Computed values

Within r²SCAN, a Ga atom (bonded to 4 O; 3.55 Å from the defect) at an O vacancy (charge 0; the missing O was bonded to 2 Ga and 1 Zn; nearest metals Ga at 1.5 Å, Ga at 1.6 Å, Zn at 3.3 Å, Ga at 3.3 Å and Ga at 3.5 Å) in a-Ga-Zn-O (cation ratio Ga:Zn = 2:1) (remark: not checked against measurements; a learned potential made the glass; with the core hole its sign may differ) is found to have an initial-state Ga 1s binding-energy shift (relative to its element's mean in the defect-free film) of -0.31 eV and an initial-state Ga 1s binding-energy shift (relative to the same atom without the defect) of -0.20 eV.
Within r²SCAN, a Ga atom (with a share of the trapped electrons; neighbours O at 1.90, 1.95 and 1.97 Å; nearest metal Ga at 2.46 Å; 1.67 Å from the defect) at an O vacancy (charge 0; the missing O was bonded to 3 Ga; nearest metals Ga at 1.4 Å, Ga at 1.7 Å, Ga at 2.0 Å, Ga at 3.3 Å and Ga at 3.7 Å) in amorphous indium gallium zinc oxide with an atomic ratio of In:Ga:Zn = 1:4:1 (remark: not checked against measurements; a learned potential made the glass; includes a lasting rearrangement of the glass; with the core hole its sign may differ) is found to have an initial-state Ga 1s binding-energy shift (relative to its element's mean in the defect-free film) of 0.53 eV and an initial-state Ga 1s binding-energy shift (relative to the same atom without the defect) of 0.76 eV.
A Ga atom (with a share of the trapped electrons; neighbours O at 1.95, 2.01 and 2.14 Å; nearest metal Zn at 2.51 Å; 1.68 Å from the defect) at an O vacancy (charge 0; the missing O was bonded to 1 In, 1 Ga and 1 Zn; nearest metals Ga at 1.7 Å, Zn at 1.7 Å, In at 2.9 Å, Ga at 3.1 Å and Ga at 3.2 Å) in amorphous In-Ga-Zn oxide (In:Ga:Zn = 1:2:1) was studied in r²SCAN (remark: not checked against measurements; a learned potential made the glass; includes a lasting rearrangement of the glass; with the core hole its sign may differ), where its initial-state Ga 1s binding-energy shift (relative to its element's mean in the defect-free film) equals 0.42 eV and its initial-state Ga 1s binding-energy shift (relative to the same atom without the defect) equals 0.15 eV.
Within r²SCAN, a Ga atom (bonded to 4 O; 2.63 Å from the defect) at interstitial H (charge -1; as a hydroxyl; nearest metals Zn at 2.5 Å, Ga at 2.5 Å, Zn at 2.5 Å, Ga at 2.6 Å and Ga at 3.0 Å) in amorphous Ga-Zn oxide (Ga:Zn = 1:1) (remark: not checked against measurements; a learned potential made the glass; metals trap two of the electrons; includes a lasting rearrangement of the glass; without the cell's charged background, about 0.2 eV higher per unit of positive charge; with the core hole its sign may differ) is found to have an initial-state Ga 1s binding-energy shift (relative to its element's mean in the defect-free film) of -0.02 eV and an initial-state Ga 1s binding-energy shift (relative to the same atom without the defect) of 0.26 eV.
A Ga atom (bonded to 5 O; 3.08 Å from the defect) at interstitial H (charge -1; as H on metal; nearest metals Ga at 1.6 Å, Ga at 2.3 Å, Ga at 3.0 Å, Ga at 3.1 Å and Ga at 3.2 Å) in a-Ga2O3 was studied in r²SCAN (remark: not checked against measurements; a learned potential made the glass; usually not the lowest form at this charge; without the cell's charged background, about 0.2 eV higher per unit of positive charge; with the core hole its sign may differ), where its initial-state Ga 1s binding-energy shift (relative to its element's mean in the defect-free film) equals -0.24 eV and its initial-state Ga 1s binding-energy shift (relative to the same atom without the defect) equals 0.05 eV.
Within r²SCAN, a Ga atom (bonded to 4 O; 3.98 Å from the defect) at interstitial H (charge -1; as a hydroxyl; nearest metals Zn at 2.5 Å, In at 2.6 Å, In at 2.7 Å, In at 2.7 Å and In at 2.7 Å) in a-InGaZnO4 (cooling rate 3 K/ps) (remark: not checked against measurements; a learned potential made the glass; metals trap two of the electrons, and in HSE06 such forms are almost never as stable as charge +1; includes a lasting rearrangement of the glass; without the cell's charged background, about 0.2 eV higher per unit of positive charge; with the core hole its sign may differ) is found to have an initial-state Ga 1s binding-energy shift (relative to its element's mean in the defect-free film) of -0.06 eV and an initial-state Ga 1s binding-energy shift (relative to the same atom without the defect) of -0.06 eV.
A Ga atom (bonded to 4 O; 2.83 Å from the defect) at interstitial H (charge -1; as H on metal; nearest metals In at 1.8 Å, In at 2.1 Å, Ga at 2.7 Å, Ga at 2.8 Å and In at 3.2 Å) in amorphous indium gallium zinc oxide with an atomic ratio of In:Ga:Zn = 2:3:1 was studied in r²SCAN (remark: not checked against measurements; a learned potential made the glass; the structure isn't a minimum in HSE06; usually not the lowest form at this charge; includes a lasting rearrangement of the glass; without the cell's charged background, about 0.2 eV higher per unit of positive charge; with the core hole its sign may differ), where its initial-state Ga 1s binding-energy shift (relative to its element's mean in the defect-free film) equals 0.17 eV and its initial-state Ga 1s binding-energy shift (relative to the same atom without the defect) equals -0.13 eV.
A Ga atom (with a share of the trapped electrons; neighbours O at 1.87, 1.89 and 1.93 Å; nearest metal Zn at 2.43 Å; 4.1 Å from the defect) at interstitial H (charge -1; as a hydroxyl; nearest metals Ga at 2.3 Å, Zn at 2.4 Å, Zn at 2.6 Å, Zn at 2.7 Å and Zn at 3.0 Å) in amorphous Ga-Zn oxide (Ga:Zn = 1:2) was studied in r²SCAN (remark: not checked against measurements; a learned potential made the glass; metals trap two of the electrons, and in HSE06 such forms are almost never as stable as charge +1; includes a lasting rearrangement of the glass; without the cell's charged background, about 0.2 eV higher per unit of positive charge; with the core hole its sign may differ), where its initial-state Ga 1s binding-energy shift (relative to its element's mean in the defect-free film) equals -0.50 eV and its initial-state Ga 1s binding-energy shift (relative to the same atom without the defect) equals -0.29 eV.
A Ga atom (bonded to 4 O; 2.49 Å from the defect) at an O vacancy holding two H (charge +2; as one H on metal and a hydroxyl; the missing O was bonded to 4 Zn; nearest metals Zn at 1.9 Å, Zn at 2.0 Å, Zn at 2.4 Å, Zn at 2.7 Å and Zn at 3.5 Å) in a-Ga-Zn-O (cation ratio Ga:Zn = 1:5) was studied in r²SCAN (remark: not checked against measurements; a learned potential made the glass; without the cell's charged background, about 0.2 eV higher per unit of positive charge; with the core hole its sign may differ), where its initial-state Ga 1s binding-energy shift (relative to its element's mean in the defect-free film) equals 0.33 eV and its initial-state Ga 1s binding-energy shift (relative to the same atom without the defect) equals 0.44 eV.
A Ga atom (bonded to 4 O; 3.56 Å from the defect) at interstitial H (charge +1; as a hydroxyl; nearest metals Ga at 2.4 Å, Ga at 2.4 Å, Ga at 2.6 Å, Zn at 2.7 Å and Zn at 3.1 Å) in amorphous Ga-Zn oxide (Ga:Zn = 5:1) was studied in r²SCAN (remark: not checked against measurements; a learned potential made the glass; without the cell's charged background, about 0.2 eV higher per unit of positive charge; with the core hole its sign may differ), where its initial-state Ga 1s binding-energy shift (relative to its element's mean in the defect-free film) equals 0.50 eV and its initial-state Ga 1s binding-energy shift (relative to the same atom without the defect) equals -0.02 eV.
A Ga atom (bonded to 5 O; 3.58 Å from the defect) at interstitial H (charge -1; as a hydroxyl; nearest metals In at 2.6 Å, In at 2.6 Å, In at 2.8 Å, In at 2.9 Å and In at 3.3 Å) in a-In-Ga-O (cation ratio In:Ga = 2:1) was studied in r²SCAN (remark: not checked against measurements; a learned potential made the glass; metals trap two of the electrons, and in HSE06 such forms are almost never as stable as charge +1; without the cell's charged background, about 0.2 eV higher per unit of positive charge; with the core hole its sign may differ), where its initial-state Ga 1s binding-energy shift (relative to its element's mean in the defect-free film) equals -0.45 eV and its initial-state Ga 1s binding-energy shift (relative to the same atom without the defect) equals -0.03 eV.
Within r²SCAN, a Ga atom (neighbours O at 1.82, 1.86 and 2.01 Å; H at 1.52 Å; nearest metal Ga at 2.97 Å; 1.52 Å from the defect) at interstitial H (charge -1; as H on metal; nearest metals Ga at 1.5 Å, Ga at 2.2 Å, Ga at 2.6 Å, Ga at 3.2 Å and Ga at 3.3 Å) in a-In-Ga-O (cation ratio In:Ga = 1:5) (remark: not checked against measurements; a learned potential made the glass; usually not the lowest form at this charge; without the cell's charged background, about 0.2 eV higher per unit of positive charge; with the core hole its sign may differ) is found to have an initial-state Ga 1s binding-energy shift (relative to its element's mean in the defect-free film) of -0.42 eV and an initial-state Ga 1s binding-energy shift (relative to the same atom without the defect) of -0.71 eV.